DFT results

[DFT-r2SCAN] BaLaNi10 [Pmmm]: electron occupation of the 3d subshell per nickel atom = 8.9, centroid of the occupied Ni 3d PDOS (E_F = 0) = -1.81 eV
[DFT-r2SCAN] AcIrF7 [P2_1]: electron occupation of the 2p subshell per fluorine atom = 5.5, occupied F 2p band centre relative to the VBM = -4.32 eV
[r2SCAN+U] Mn3Cr3Ti2O16 [P1]: electron occupation of the 3d subshell per manganese atom = 4.8, occupied Mn 3d band centre relative to the VBM = -4.26 eV, electron occupation of the 3d subshell per chromium atom = 3.9, occupied Cr 3d band centre relative to the VBM = -3.14 eV, electron occupation of the 3d subshell per titanium atom = 1.8, occupied Ti 3d band centre relative to the VBM = -3.81 eV
[r2SCAN+rVV10] C17H12N2O [P-1]: electron occupation of the 2p subshell per carbon atom = 2.8, occupied C 2p band centre relative to the VBM = -4.89 eV, electron occupation of the 1s subshell per hydrogen atom = 0.7, occupied H 1s band centre relative to the VBM = -5.68 eV, electron occupation of the 2p subshell per oxygen atom = 4.2, occupied O 2p band centre relative to the VBM = -4.68 eV
[r2SCAN+rVV10] CsRbPdS2 [Imm2]: electron occupation of the 3p subshell per sulfur atom = 4.9, occupied S 3p band centre relative to the VBM = -2.39 eV
[r2SCAN+rVV10] C18H18FNO [P-1]: electron occupation of the 2p subshell per nitrogen atom = 3.8, occupied N 2p band centre relative to the VBM = -5.31 eV, electron occupation of the 2p subshell per fluorine atom = 5.2, occupied F 2p band centre relative to the VBM = -6.47 eV
[r2SCAN+rVV10] RbInCl2F2 [P4/mmm]: electron occupation of the 4p subshell per rubidium atom = 6.0, occupied Rb 4p band centre relative to the VBM = -8.24 eV, electron occupation of the 5s subshell per indium atom = 0.6, occupied In 5s band centre relative to the VBM = -5.23 eV, electron occupation of the 5p subshell per indium atom = 0.6, occupied In 5p band centre relative to the VBM = -2.78 eV
[DFT-r2SCAN] Mn2Pt8Zn [C2/m]: electron occupation of the 3d subshell per manganese atom = 5.5, centroid of the occupied Mn 3d PDOS (E_F = 0) = -3.13 eV, electron occupation of the 5d subshell per platinum atom = 9.1, centroid of the occupied Pt 5d PDOS (E_F = 0) = -3.41 eV, electron occupation of the 3d subshell per zinc atom = 10, centroid of the occupied Zn 3d PDOS (E_F = 0) = -7.31 eV
[DFT-r2SCAN] Pd14InTe [P4/mmm]: electron occupation of the 5s subshell per tellurium atom = 1.7, centroid of the occupied Te 5s PDOS (E_F = 0) = -12.61 eV, electron occupation of the 5p subshell per tellurium atom = 3.7, centroid of the occupied Te 5p PDOS (E_F = 0) = -5.61 eV
[DFT-r2SCAN] ScCoSn3 [Cmmm]: electron occupation of the 3d subshell per scandium atom = 1.8, centroid of the occupied Sc 3d PDOS (E_F = 0) = -1.61 eV, electron occupation of the 3d subshell per cobalt atom = 8.1, centroid of the occupied Co 3d PDOS (E_F = 0) = -1.44 eV, electron occupation of the 5s subshell per tin atom = 1.4, centroid of the occupied Sn 5s PDOS (E_F = 0) = -7.77 eV
[r2SCAN+rVV10] Cs2Rb5O2Cl3 [I4/mmm]: electron occupation of the 3p subshell per chlorine atom = 5.8, occupied Cl 3p band centre relative to the VBM = -4.22 eV
[DFT-r2SCAN] Y5Zn4In [P4/mmm]: electron occupation of the 4d subshell per yttrium atom = 2.4, centroid of the occupied Y 4d PDOS (E_F = 0) = -1.75 eV, electron occupation of the 3d subshell per zinc atom = 9.9, centroid of the occupied Zn 3d PDOS (E_F = 0) = -7.19 eV, electron occupation of the 5s subshell per indium atom = 1.2, centroid of the occupied In 5s PDOS (E_F = 0) = -5.76 eV
[DFT-r2SCAN] Co4IrGa5 [P4/mmm]: electron occupation of the 3d subshell per cobalt atom = 8.0, centroid of the occupied Co 3d PDOS (E_F = 0) = -1.84 eV, electron occupation of the 5d subshell per iridium atom = 8.1, centroid of the occupied Ir 5d PDOS (E_F = 0) = -3.39 eV, electron occupation of the 4s subshell per gallium atom = 1.0, centroid of the occupied Ga 4s PDOS (E_F = 0) = -7.98 eV
[DFT-r2SCAN] Co2PdPtSi2 [P4mm]: electron occupation of the 3p subshell per silicon atom = 2.9, centroid of the occupied Si 3p PDOS (E_F = 0) = -4.55 eV
[DFT-r2SCAN] RbAg2ZnF5 [Immm]: electron occupation of the 2p subshell per fluorine atom = 5.8, occupied F 2p band centre relative to the VBM = -3.52 eV
[r2SCAN+rVV10] AgIn3Se5 [P1]: electron occupation of the 4d subshell per silver atom = 9.8, occupied Ag 4d band centre relative to the VBM = -3.00 eV, electron occupation of the 5s subshell per indium atom = 1.0, occupied In 5s band centre relative to the VBM = -6.07 eV, electron occupation of the 5p subshell per indium atom = 1.6, electron occupation of the 4p subshell per selenium atom = 4.5
[DFT-r2SCAN] Li2AgNpO6 [C2/m] (remark: Its Ag is formally divalent, but has no moment here. Opposed spins weren't tried, and may lie lower and have a far wider gap, so this state and its values may be false): electron occupation of the 4d subshell per silver atom = 9.0, occupied Ag 4d band centre relative to the VBM = -4.08 eV, electron occupation of the 6d subshell per neptunium atom = 1.8, occupied Np 6d band centre relative to the VBM = -3.67 eV, electron occupation of the 5f subshell per neptunium atom = 3.5, occupied Np 5f band centre relative to the VBM = -2.36 eV
[r2SCAN+rVV10] C20H12CuN2O4 [C2/c]: electron occupation of the 2p subshell per carbon atom = 2.6, occupied C 2p band centre relative to the VBM = -5.39 eV, electron occupation of the 2p subshell per oxygen atom = 4.7, occupied O 2p band centre relative to the VBM = -3.38 eV
[r2SCAN+rVV10] Sn5GeCl12 [C2/m]: electron occupation of the 5s subshell per tin atom = 2.0, occupied Sn 5s band centre relative to the VBM = -4.51 eV, electron occupation of the 5p subshell per tin atom = 1.3, electron occupation of the 4s subshell per germanium atom = 2.0, occupied Ge 4s band centre relative to the VBM = -5.80 eV, electron occupation of the 4p subshell per germanium atom = 1.4
[DFT-r2SCAN] TmCuW2O8 [P2/c]: electron occupation of the 2p subshell per oxygen atom = 4.9, occupied O 2p band centre relative to the VBM = -5.17 eV
[r2SCAN+rVV10] Cs3PbCe3Te8 [R-3m]: electron occupation of the 4f subshell per cerium atom = 1.1, centroid of the occupied Ce 4f PDOS (E_F = 0) = -0.57 eV, electron occupation of the 5s subshell per tellurium atom = 1.7, centroid of the occupied Te 5s PDOS (E_F = 0) = -10.15 eV, electron occupation of the 5p subshell per tellurium atom = 4.6, centroid of the occupied Te 5p PDOS (E_F = 0) = -1.59 eV
[DFT-r2SCAN] ScMgZr2O [P4/mmm]: electron occupation of the 3d subshell per scandium atom = 1.9, centroid of the occupied Sc 3d PDOS (E_F = 0) = -1.68 eV, electron occupation of the 4d subshell per zirconium atom = 3.2, centroid of the occupied Zr 4d PDOS (E_F = 0) = -1.56 eV, electron occupation of the 2p subshell per oxygen atom = 4.9, centroid of the occupied O 2p PDOS (E_F = 0) = -7.07 eV
[DFT-r2SCAN] Li3Eu2NbN4 [C2/c]: electron occupation of the 2p subshell per nitrogen atom = 4.2, occupied N 2p band centre relative to the VBM = -3.82 eV
[r2SCAN+rVV10] RbAs4O6I [P6/mmm]: electron occupation of the 4p subshell per rubidium atom = 6.0, occupied Rb 4p band centre relative to the VBM = -9.53 eV, electron occupation of the 4s subshell per arsenic atom = 1.4, occupied As 4s band centre relative to the VBM = -7.94 eV, electron occupation of the 4p subshell per arsenic atom = 1.8, occupied As 4p band centre relative to the VBM = -4.92 eV